PBE predicts that the (11-20) facet of rhombohedral BP (R-3m) (6.4 Å film) has an electron affinity of 4.8 eV.

r2SCAN+rVV10 gives an atomically thin sheet of trigonal SnPt2S6 (P-31m) (1 layer) an electron affinity of 4.5 eV.

PBE+D4 predicts that an atomically thin sheet of rhombohedral GaS (R-3m) (1 layer) has an electron affinity of 3.8 eV.

PBEsol gives the (11-20) facet of wurtzite MgSe (P63mc) (8.4 Å film) an electron affinity of 3.5 eV.

PBE+D3 gives the (001) facet of rock-salt AgCl (Fm-3m) (14.0 Å film) an electron affinity of 4.5 eV. Experimentally, AgCl (Fm-3m) has an electron affinity of 3 eV.

HSEsol predicts that the (0001) facet of ilmenite-type MgGeO3 (4.6 Å film) has an electron affinity of 1.4 eV.

PBE+D4 gives an atomically thin sheet of monoclinic Ga4TeSe2S (P2/m) (1 layer) (remark: doubtful) an electron affinity of 4.1 eV.

PBE+D3(BJ) gives an atomically thin sheet of monoclinic SnPtS4 (C2/m) (1 layer) an electron affinity of 4.6 eV.

MS2 predicts that the (010) facet of monoclinic ZrHfO4 (P21/m) (3.4 Å film) has an electron affinity of 2.8 eV.

LDA gives an atomically thin sheet of monoclinic Sn2PtSSe5 (Cm) (1 layer) (remark: doubtful) an electron affinity of 4.8 eV.

HSEsol predicts that the (11-20) facet of rhombohedral In2Ga2AlAs5 (R3m) (4.2 Å film) has an electron affinity of 3.5 eV.

PBE predicts that the (001) surface of orthorhombic LaScO3 (Pnma) (8.6 Å film) has an electron affinity of 1.9 eV.

PBE gives an atomically thin sheet of Ti3SSe5 an electron affinity of 5.6 eV.

HSE06@PBE gives an atomically thin sheet of monoclinic In4TeSeS2 (Pm) (2 layers) (remark: doubtful) an electron affinity of 4.8 eV.

HSE06@PBE predicts that a sheet of Mo4S6TeSe (remark: doubtful) has an electron affinity of 4.0 eV.

r2SCAN gives the (100) facet of orthorhombic Ge5Si (Imm2) (8.1 Å film, hydrogen-capped) an electron affinity of 3.4 eV.

PBE+D3(BJ) gives a sheet of 2H-WSSe (P63mc) (2 layers) (remark: doubtful) an electron affinity of 4.6 eV.

PBE gives the (110) facet of orthorhombic HfSnS4 (Imma) (5.2 Å film) an electron affinity of 4.9 eV.

PBEsol gives the (11-20) facet of trigonal MgZnO2 (P3m1) (4.9 Å film) an electron affinity of 3.5 eV.

HSE06 gives the (100) facet of tetragonal BaAl2Te4 (I422) (4.2 Å film) an electron affinity of 2.9 eV.

r2SCAN+rVV10 gives the (11-20) facet of rhombohedral LaY4N5 (R-3m) (7.0 Å film) an electron affinity of 1.7 eV.

PBE+D3(BJ) predicts that an atomically thin sheet of 3R-MoSe2 (3 layers) (remark: doubtful) has an electron affinity of 4.1 eV.

PBE gives an atomically thin sheet of Cd2AsPO6 (remark: doubtful) an electron affinity of 6.3 eV.

PBEsol gives the (11-20) facet of rhombohedral BeGePAs (R3m) (3.8 Å film) an electron affinity of 4.5 eV.